{"formula": "amorphous In-Ga oxide (In:Ga = 1:2)", "case": "In atom (bonded to 6 O; to 5 O without the defect; 3.14 Å from the defect) at an O vacancy (charge +2; the missing O was bonded to 2 In and 1 Ga; nearest metals In at 2.1 Å, Ga at 2.2 Å, In at 2.5 Å, In at 2.9 Å and In at 3.1 Å)", "xc": "HSE06 on r²SCAN geometries", "remark": "such values missed their lab check, which had only other elements; a learned potential made the glass; includes a lasting rearrangement of the glass", "¹¹⁵In quadrupolar coupling constant C_Q [MHz]": 173}
{"formula": "the aqueous cleavage of the Si-O bond of SiF3-OSi(OH)3 (a cluster model of SiO2) by OH⁻", "case": "6 further explicit waters, etchant at 1 mol/L, associative path", "xc": "ωB97M-V/C-PCM//B3LYP-D4", "remark": "this method missed its lab check", "ΔG(separated reactants → reactant complex) at 25 °C [kJ/mol]": -23.6, "ΔG_TS1 relative to the sum of the isolated reactants (Si–O bond making, T = 25 °C) [kJ/mol]": -25.9, "Gibbs free energy of the first intermediate (adduct) relative to the separated reactants at 25 °C [kJ/mol]": -39.0, "ΔG‡ of TS2 (2 H transfers) measured from the separated reactants at 25 °C [kJ/mol]": -35.0, "ΔG(separated reactants → adduct Int2) at 25 °C [kJ/mol]": -87.9, "Gibbs free energy of TS3 (Si-O bond formation) relative to the separated reactants at 25 °C [kJ/mol]": -60.9}
{"formula": "Si–O bond cleavage in Si(OH)₃-OSi(OH)₃ (a cluster model of SiO₂) by HF in aqueous solution", "case": "1 explicit waters beyond the reactants, c(etchant) = 1 mol/L, associative", "xc": "PBE0-D3(BJ)/SMD//B3LYP-D4", "remark": "this method missed its lab check", "Gibbs free energy of the third intermediate (adduct) relative to the separated reactants at 25 °C [kJ/mol]": 39.1, "relative Gibbs energy of the post-reaction complex (25 °C, separated reactants as zero) [kJ/mol]": 4.5}
{"formula": "wurtzite GaN", "case": "V_N-Mn_Ga, 0 charge state, S = 5/2, symmetry close to Cs", "xc": "DD-PBE0 on HSE06 geometries", "spin population summed over all Ga atoms [electrons]": 0.16, "spin population summed over all Mn atoms [electrons]": 4.53, "spin population summed over all N atoms [electrons]": 0.32}